First-principles data

Q: What does PBEsol give for orthorhombic HfWTi<sub>2</sub>O<sub>8</sub> (space group Cmm2, #35)?
A: The near-Fermi-level density of states (DOS, window half-width ≈ 0.4 eV) is 0.417 states/eV per atom, the spin polarization near the Fermi level is 28.39 % and the maximum atom-resolved spin moment is 0.323 Bohr magnetons.

Task: estimate the PBEsol result for a neutral Ge vacancy (V<sub>Ge</sub>) (site 2 of 9) in monoclinic ordered Sn<sub>0.1</sub>Ge<sub>0.9</sub> (space group Cm, #8) (30-atom cell) (remark: doubtful: it relaxed to a cell whose proportions differ from the given one's by over 8%).
Answer: near-Fermi-level density of states (DOS, window half-width ≈ 0.4 eV) 0.247 states/eV per atom

Task: estimate the PBE result for S substituting for N in Ti4C3N (space group R-3m) (1 in 4).
Answer: near-Fermi-level density of states (DOS, window half-width ≈ 0.4 eV) 0.230 states/eV per atom

Task: estimate the PBE result for a neutral Br vacancy in Hg2PBr (space group R3m) (28-atom cell).
Answer: near-Fermi-level density of states (DOS, window half-width ≈ 0.4 eV) 0.172 states/eV per atom

Q: What does PBEsol give for orthorhombic VMo<sub>2</sub>NbO<sub>8</sub> (space group Pmmm, #47) (remark: doubtful)?
A: The near-Fermi-level density of states (DOS, window half-width ≈ 0.4 eV) is 0.570 states/eV per atom.

Task: estimate the r2SCAN result for a neutral Sn vacancy (V<sub>Sn</sub>) in orthorhombic Ti<sub>2</sub>ZnSn (space group Pmmm, #47) (32-atom cell).
Answer: near-Fermi-level density of states (DOS, window half-width ≈ 0.4 eV) 0.776 states/eV per atom

Task: estimate the r2SCAN result for P incorporated on the C sublattice (P<sub>C</sub>) in rhombohedral Hf<sub>2</sub>CN (space group R-3m, #166) (25% P).
Answer: near-Fermi-level density of states (DOS, window half-width ≈ 0.4 eV) 0.232 states/eV per atom

Task: estimate the GFN1-xTB (tight binding) result for a neutral Si-on-Mo antisite in MoSi3C4 (space group P3m1) (32-atom cell).
Answer: near-Fermi-level density of states (DOS, window half-width ≈ 0.4 eV) 0.226 states/eV per atom

Q: What does LDA give for a neutral Co vacancy (V<sub>Co</sub>) in tetragonal CoNiSi<sub>4</sub> (space group P4/mmm, #123) (under -1% of biaxial strain in the (001) plane, 24-atom cell)?
A: The near-Fermi-level density of states (DOS, window half-width ≈ 0.4 eV) is 0.236 states/eV per atom.

Q: What does LDA give for cubic PbNbO<sub>3</sub> (space group Pm-3m, #221)?
A: The near-Fermi-level density of states (DOS, window half-width ≈ 0.4 eV) is 0.393 states/eV per atom.

Task: estimate the optB86b-vdW result for orthorhombic TiCo<sub>3</sub>Al<sub>2</sub> (space group Pmma, #51).
Answer: near-Fermi-level density of states (DOS, window half-width ≈ 0.4 eV) 0.555 states/eV per atom, spin polarization near the Fermi level 21.04 % and maximum atom-resolved spin moment 0.398 Bohr magnetons

Q: What does LAK give for Ti3Co3Ge2Si (space group P-6)?
A: The near-Fermi-level density of states (DOS, window half-width ≈ 0.4 eV) is 0.665 states/eV per atom.

Task: estimate the vdW-DF-cx result for Al incorporated on the Si sublattice (Al<sub>Si</sub>) (next to 4 Si) in tetragonal CSi<sub>3</sub> (space group P-4m2, #115) (1 in 24).
Answer: near-Fermi-level density of states (DOS, window half-width ≈ 0.4 eV) 0.225 states/eV per atom

Q: What does revPBE give for Al substituting for Si in alpha-ZrSi (space group Pnma) (under -1.6% of biaxial strain in the (001) plane, 12.5% Al)?
A: The near-Fermi-level density of states (DOS, window half-width ≈ 0.4 eV) is 0.325 states/eV per atom.

Task: estimate the r2SCAN result for Hf incorporated on the Ta sublattice (Hf<sub>Ta</sub>) in rhombohedral VTaC<sub>2</sub> (space group R-3m, #166) (25% Hf).
Answer: near-Fermi-level density of states (DOS, window half-width ≈ 0.4 eV) 0.413 states/eV per atom

Task: estimate the r2SCAN result for a neutral P vacancy in BaPtP (space group P213) (24-atom cell).
Answer: near-Fermi-level density of states (DOS, window half-width ≈ 0.4 eV) 0.384 states/eV per atom